Computed values

[PBE+D3(BJ)] VW2MoS8 in P-6m2: formation energy = -0.99 eV per atom